| Crystal | Space group | Case | Theory | Remark | Result |
|---|---|---|---|---|---|
| trigonal TiHf2N3 | P-3m1 | - | PET-MAD-S 1.6 (machine-learned potential) | - | mean atomic volume 11 A^3/atom |
| trigonal ordered Zn0.5Hg0.5S | P3m1 | in the CdHgS2 lattice | HSE06@PBE | - | calculated smallest valence-to-conduction band gap at the same k-point 1.009 eV |
| WMo7Ir5Pt3 | Pm | +1% uniaxial strain along [001] | PBEsol | - | lattice constant a 6.545 Å; length of lattice vector b 2.731 Å; lattice constant c 13.26 Å; mass per unit volume 16.90 g/cm3; average nearest-neighbor distance ⟨d_NN⟩ 2.696 Å; minimum distance from Mo to its nearest neighbors 2.658 Å |
| orthorhombic NiPdPtFe | Pmmm | - | PET-OMat-S (machine-learned potential) | - | mean atomic volume 14 A^3/atom |
| HfWO5 | Pmn21 | - | r2SCAN | - | lattice constant a 3.836 Å; length of lattice vector b 3.925 Å; lattice constant c 13.21 Å; mass per unit volume 7.388 g/cm3; average nearest-neighbor distance ⟨d_NN⟩ 1.889 Å; minimum distance from W to its nearest neighbors 1.765 Å |
| layered alpha-lithium aluminate | - | uniaxial strain ε = +0.5% along [0001] | PET-OMat-S (machine-learned potential) | - | lowest zone-center optical phonon frequency (negative if imaginary) 220.4 cm^-1 |
| monoclinic Al4LuSrGe4 | P2/m | (001) in-plane biaxial strain of +1.6% | PBE | - | calculated band gap 0.0 eV |
| tetragonal Ni4TiAs2 | P4_2/mnm | - | PBEsol | - | lattice constant a 6.868 Å; lattice constant c 3.713 Å; mass per unit volume 8.202 g/cm3; average nearest-neighbor distance ⟨d_NN⟩ 2.364 Å; minimum distance from Ni to its nearest neighbors 2.298 Å; distance from nickel to the furthest atom in its first coordination sphere 2.550 Å |
| HfN | P63/mmc | - | PBE | doubtful | mean Fermi speed 4.980 10⁵ m/s |
| trigonal PtTiRb4Cl12 | P-3m1 | - | PET-MAD-S 1.6+D3(BJ) (machine-learned potential) | - | compression modulus 17 GPa |
| tetragonal SnFeBa2O6 | P4/mmm | - | PBE | - | maximum local spin moment 3.135 μ_B |
| orthorhombic Zr2HfSiO8 | Pmm2 | - | PBE | - | mass per unit volume 6.530 g/cm3; average nearest-neighbor distance ⟨d_NN⟩ 1.990 Å; lattice constant a 3.485 Å; length of lattice vector b 3.514 Å; lattice constant c 10.74 Å; mean bond length between the Si site and its 4 nearest neighbours 1.917 Å |
| CuAu-ordered InGaSb2 | P-4m2 | - | PBE | - | mean atomic volume 33 A^3/atom |
| hexagonal Co3La7 | P6_3mc | - | optB86b-vdW | - | DOS near E_F (about ±0.4 eV) 1.147 states/eV per atom |
| cubic ordered AgBr0.75Cl0.25 | Pm-3m | - | PBE | - | lattice constant a 5.793 Å; mass per unit volume 6.036 g/cm3; average nearest-neighbor distance ⟨d_NN⟩ 2.897 Å |
| monoclinic ordered Ga0.5Al0.5 | Cm | sheared by +4.5% between the [001] and [010] axes | WC | - | calculated band gap 0.0 eV |
| CsSnClIBr | P4/mmm | -2.4% uniaxial strain along [100] | PBE | - | average electron effective mass 0.09 mₑ |
| orthorhombic NiCoGeSi | Pmm2 | uniaxial strain ε = +0.8% along [001] | PBEsol | - | DOS near E_F (about ±0.2 eV) 0.522 states/eV per atom; mean Fermi speed 3.146 10⁵ m/s; E(ε) − E(0) 0.712 meV per atom; tension-positive uniaxial stress 2.345 GPa |
| tetragonal TiZr2HfO8 | P-4m2 | - | PBEsol | - | calculated band gap 2.3 eV |
| hexagonal ZnRu2La | P6_3/mmc | - | PBEsol | - | mass per unit volume 9.587 g/cm3; average nearest-neighbor distance ⟨d_NN⟩ 2.712 Å; lattice constant a 5.343 Å; lattice constant c 17.09 Å; mean bond length between the Ru site and its 7 nearest neighbours 2.651 Å |
| defect chalcopyrite HgAl2Se4 | I-4 | -1.5% biaxial strain in the (110) plane | HSE06@PBE | - | calculated smallest valence-to-conduction band gap at the same k-point 2.337 eV |
| CdZn3Se4 | P-43m | +1.6% biaxial strain in the (001) plane, other dimensions held | PBEsol | - | direction-averaged hole mass m_h (harmonic mean) 0.186 mₑ; E(ε) − E(0) 4.326 meV per atom; direction-averaged in-plane stress σ_ip (positive for tension) 1.968 GPa |
| tetragonal AgRbF3 | I4/mcm | - | PBEsol | - | DOS near E_F (about ±0.2 eV) 0.223 states/eV per atom |
| AlGaO3 | R3c | +0.5% uniaxial strain along [0001] | LDA | - | direction-averaged hole mass m_h (harmonic mean) 1.441 mₑ; E(ε) − E(0) 0.205 meV per atom; tension-positive uniaxial stress 1.779 GPa |